Simulation summary

When Ru5Sc3Si2 in P4/mbm is calculated with r2SCAN, the colour parameter L* is 73, the CIE a* is -2, the color parameter b* is -3 and the C*ab is 4.
We ran r2SCAN on Zn6GdLaSi3 in P-6 and found that its atomic volume is 18.0 A^3/atom.
When InSiTe3 in P-31m is calculated with r2SCAN+rVV10 shifted to the HSE06 gap, the computed E_onset − Eg is 0.63 eV, the photon energy at which the direct absorption coefficient reaches 10 μm⁻¹ is 1.82 eV, the linear absorption coefficient (direct transitions, 589 nm) is 22 per μm and the ideal solar cell efficiency η (thickness L = 0.5 μm, direct absorption) is 17.5 %.
We ran r2SCAN shifted to the HSE06 gap on RaSrAl4O8 in Imm2 and found that its photon energy at which the direct absorption coefficient reaches 1 μm⁻¹ is 6.63 eV, its computed E_onset − Eg is 0.65 eV, its photon energy at which the direct absorption coefficient reaches 10 μm⁻¹ is 7.22 eV, its linear absorption coefficient (direct transitions, 589 nm) is 0.00 per μm and its ideal solar cell efficiency η (thickness L = 0.5 μm, direct absorption) is 0.0 %.
We ran r2SCAN on LiAgCaCl4 in Imma and found that its average Bader charge of Li is 0.92 e, its average Bader charge of Ag is 0.60 e, its average Bader charge of Ca is 1.60 e and its average Bader charge of Cl is -0.78 e.
When SnGa4Zn3La2 in P-4m2 is calculated with r2SCAN, the density of states at the Fermi level with spin-orbit coupling is 0.22 per eV per atom.
When CoHf2P in P2_1/m is calculated with r2SCAN, the shear modulus G is 95.0 GPa, the Young's modulus E is 241 GPa, the Poisson's ratio is 0.27, the theoretical density is 11.6 g cm⁻³, the bulk modulus B is 173 GPa and the universal anisotropy factor AU is 0.37.
We ran r2SCAN on CuPt5Pd6 in Cmmm and found that its colour parameter L* is 89, its CIE a* is 1, its color parameter b* is 4 and its C*ab is 4.
When TaPdF6 in C2/m is calculated with HSE06, the computed Eg (direct) is 3.45 eV.
When 1T-Ta2CS2 in P-3m1 is calculated with r2SCAN+rVV10, the colour parameter L* is 59, the CIE a* is -2, the color parameter b* is -9 and the C*ab is 10.
When GaNi5 in Cmmm is calculated with r2SCAN, the interband contribution to ε2 at 0.5 eV is 89, the interband contribution to ε2 at 0.75 eV is 69, the interband contribution to ε2 at 1 eV is 52, the interband contribution to ε2 at 1.25 eV is 39, the interband contribution to ε2 at 1.5 eV is 30 and the interband contribution to ε2 at 2 eV is 21.
We ran r2SCAN on Al6VZr in P4/mmm and found that its ΔHf is -0.40 eV atom⁻¹.
We ran r2SCAN+rVV10 on In2CdRbBr5 in I4/mcm and found that its energy above the convex hull is 31 meV per atom, its E_coh is 2.76 eV atom⁻¹ and its theoretical density is 4.81 g cm⁻³.
When C12H14CaN2O8 in C2/m is calculated with r2SCAN+rVV10, the average Bader charge of Ca is 1.68 e, the average Bader charge of C is 0.59 e, the average Bader charge of O is -1.28 e, the average Bader charge of N is -1.33 e and the average Bader charge of H is 0.29 e.
We ran r2SCAN on LaRhAgGa2 in P4/nmm and found that its reflectivity for light of wavelength 450 nm is 50 %, its reflectivity for light of wavelength 550 nm is 56 %, its reflectivity for light of wavelength 633 nm is 57 % and its reflectivity for light of wavelength 650 nm is 58 %.
When Sn2V5Ta in P-4m2 is calculated with r2SCAN, the average Bader charge of Ta is 0.05 e, the average Bader charge of V is 0.45 e and the average Bader charge of Sn is -1.15 e.